(1 1 0)-oriented In3NP2 surface [Cmc2_1, #36], 7.7 Å slab by DFT (PBEsol) => ionization energy 5.37 eV